{"compound": "GeO8TiZr2", "space_group": "Cmm2", "method": "G0W0+BSE", "binding energy of the first direct exciton [eV]": 0.594, "n(589 nm) with excitonic effects": 2.200}
{"compound": "HfO6Pb2Zr", "space_group": "P1", "method": "HISS", "calculated E_g [eV]": 4.23}
{"compound": "O8SiTiZr2", "space_group": "Imm2", "method": "HSE06", "average volume per atom [Å^3/atom]": 10.8}
{"compound": "F6InNi", "space_group": "R-3", "method": "PET-OMat-S (machine-learned potential)", "Hill shear modulus [GPa]": 26.51, "E_Hill [GPa]": 63.13, "second-order elastic constant C11 [GPa]": 64.06, "second-order elastic constant C12 [GPa]": -3.74, "second-order elastic constant C13 [GPa]": 34.41, "second-order elastic constant C33 [GPa]": 86.03}
{"compound": "C2TaW", "space_group": "Pmm2", "method": "HSE06", "calculated E_g [eV]": 0.00}
{"compound": "Cd2Cs4SSe3", "space_group": "Cm", "method": "HSE06", "highest Γ-point phonon frequency of the simulation cell [1/cm]": 242.3, "energy relative to the composition-weighted average of Cs2CdS2 and Cs2CdSe2 in their Ibam forms [meV/atom]": 1.494}
{"compound": "stannite CdCu2SiTe4", "space_group": "I-42m", "method": "r²SCAN", "ΔH_f [eV/atom]": -0.23}
{"compound": "AlAsGa2In2P4", "space_group": "Cm", "method": "HSE06", "calculated E_g [eV]": 1.93}
{"compound": "BaIr2Ru", "space_group": "R3m", "method": "MACE-MPA-0 (machine-learned potential)", "remark": "without LO-TO splitting", "maximum zone-center phonon frequency (no LO-TO splitting) [1/cm]": 140}
{"compound": "AsMo2P", "space_group": "Imm2", "method": "LAK", "ΔH_f [eV/atom]": -0.37}
{"compound": "Al3NP2", "space_group": "P3m1", "system": "P = 5 GPa", "method": "optB88-vdW", "average volume per atom [Å^3/atom]": 16.7}
{"compound": "Al3La2Pt", "space_group": "R-3m", "system": "P = 1 GPa", "method": "HSE06", "average volume per atom [Å^3/atom]": 21.0}
{"compound": "AgTl2AsS2", "space_group": "I-4m2", "system": "at 1 GPa", "method": "HSE06", "calculated E_g [eV]": 0.00}
{"compound": "Al2Co2Ti", "space_group": "I4/mmm", "system": "P = 2 GPa", "method": "PBEsol", "remark": "without LO-TO splitting", "maximum zone-center phonon frequency (no LO-TO splitting) [1/cm]": 342}
{"compound": "NbNi2Cu", "space_group": "P4/mmm", "system": "on the lattice of NbIr2Cu", "method": "PBEsol", "remark": "without LO-TO splitting", "maximum zone-center phonon frequency (no LO-TO splitting) [1/cm]": 159}
{"compound": "AlP (aluminum phosphide)", "space_group": "P42/mnm", "system": "+1.5% isotropic strain within the (100) plane", "method": "SG4", "remark": "without LO-TO splitting", "maximum zone-center phonon frequency (no LO-TO splitting) [1/cm]": 454}
{"compound": "Ba4Po3S", "space_group": "Pm-3m", "method": "PET-MAD-S 1.6 (machine-learned potential)", "longitudinal sound velocity v_l (polycrystalline) [km s⁻¹]": 3.077, "polycrystalline transverse sound velocity [km s⁻¹]": 1.771, "Debye temperature from elastic constants [K]": 167.3}
{"compound": "SSeTe2Zn4", "space_group": "I-42m", "method": "PBEsol", "remark": "doubtful", "mean electronic dielectric constant ε_∞": 8.115, "static refractive index n(0) averaged over directions": 2.849}
{"compound": "Ba3OS2Se2Si", "space_group": "Cm", "method": "MACE-MPA-0 (machine-learned potential)", "average volume per atom [Å^3/atom]": 29.7}
{"compound": "BiSbSe3", "space_group": "Pmn21", "method": "optB88-vdW", "average electron effective mass [m_e]": 0.38}
{"compound": "SiTaTi", "space_group": "P4/nmm", "method": "TM", "ΔH_f [eV/atom]": -0.59}
{"compound": "GeO12Si2SnSr4", "space_group": "P1", "method": "rigid-ion Morse (force field)", "average volume per atom [Å^3/atom]": 15.4}
{"compound": "B2CoFe3", "space_group": "Fmm2", "method": "r²SCAN", "lowest q = 0 optical phonon frequency ν_opt (minus sign if imaginary) [1/cm]": 87.74}
{"compound": "CaPdPtSc2", "space_group": "Cmcm", "method": "r2SCAN+rVV10", "average volume per atom [Å^3/atom]": 22.3}
{"compound": "Hg3S7Zn4", "space_group": "I-4m2", "method": "r²SCAN", "direction-averaged hole mass m_h (harmonic mean) [m_e]": 0.285}
{"compound": "Sr6Bi3IBr2", "space_group": "C2/m", "method": "HSE06", "calculated lowest direct bandgap [eV]": 1.297}
{"compound": "phi-AgIn2", "space_group": "I4/mcm", "system": "(001) plane strained biaxially by -3%, remaining dimensions unchanged", "method": "HSE06", "lowest q = 0 optical phonon frequency ν_opt (minus sign if imaginary) [1/cm]": 56.56}
{"compound": "Al3As4B3Sb2", "space_group": "P3m1", "system": "+0.75% isotropic strain within the (0001) plane", "method": "r²SCAN", "lattice strain perpendicular to the (0001) planes [%]": -0.269}
{"compound": "Cs2MgH4", "space_group": "I4/mmm", "system": "+1.2% biaxial strain in the (100) plane", "method": "PBEsol", "static relative permittivity": 8.9}
{"compound": "Sr2AuGe", "space_group": "Amm2", "method": "PET-OMAD-S (machine-learned potential)", "K_0 [GPa]": 40}
{"compound": "K2Li2SeTe", "space_group": "P4mm", "system": "+2.4% strain along [110], no Poisson relaxation", "method": "HSE06", "remark": "without LO-TO splitting", "maximum zone-center phonon frequency (no LO-TO splitting) [1/cm]": 342}
{"compound": "Hf3OTa", "space_group": "Pm-3m", "method": "LDA", "average volume per atom [Å^3/atom]": 16.4}